First-principles data

| crystal | system | method | remark | result |
|---|---|---|---|---|
| amorphous In-Zn oxide (In:Zn = 1:3) | Zn atom (bonded to 4 O; 3.10 Å from the defect) at an O vacancy holding two H (charge 0; as two H on metals; the missing O was bonded to 1 In and 3 Zn; nearest metals Zn at 2.1 Å, Zn at 2.1 Å, Zn at 2.3 Å, In at 2.3 Å and Zn at 3.2 Å) | HSE06 on r2SCAN geometries | such values missed their lab check; a learned potential made the glass | ⁶⁷Zn quadrupole coupling C_Q (eQV_zz/h) 23.4 MHz |
| In-Ga-Zn oxide (amorphous, 1:1:2 metal atomic ratio) | Zn atom (bonded to 4 O; 3.95 Å from the defect) at an O vacancy (charge +2; the missing O was bonded to 3 In and 1 Zn; nearest metals In at 2.1 Å, In at 2.2 Å, Zn at 2.4 Å, In at 2.8 Å and Zn at 3.5 Å) | r2SCAN meta-GGA | such values missed their lab check; a learned potential made the glass; includes a lasting rearrangement of the glass | ⁶⁷Zn quadrupole coupling C_Q (eQV_zz/h) 18.8 MHz; asymmetry parameter of the nuclear quadrupole interaction 0.76 |
| a-Ga-Zn-O (cation ratio Ga:Zn = 1:2) | Zn atom (bonded to 4 O; 3.20 Å from the defect) at an O vacancy holding one H (charge +1; as H on metal; the missing O was bonded to 4 Zn; nearest metals Zn at 1.8 Å, Zn at 2.0 Å, Zn at 2.5 Å, Zn at 3.0 Å and Ga at 3.0 Å) | r2SCAN meta-GGA | such values missed their lab check; a learned potential made the glass | ⁶⁷Zn quadrupole coupling C_Q (eQV_zz/h) 25.1 MHz; asymmetry parameter of the nuclear quadrupole interaction 0.80 |
| a-Ga-Zn-O (cation ratio Ga:Zn = 1:5) | Zn atom (bonded to 4 O; 3.69 Å from the defect) at an O vacancy holding one H (charge +1; as H on metal; the missing O was bonded to 4 Zn; nearest metals Zn at 1.7 Å, Zn at 2.1 Å, Zn at 2.7 Å, Zn at 2.7 Å and Ga at 3.2 Å) | r2SCAN meta-GGA | such values missed their lab check; a learned potential made the glass | ⁶⁷Zn quadrupole coupling C_Q (eQV_zz/h) -19.6 MHz; asymmetry parameter of the nuclear quadrupole interaction 0.60 |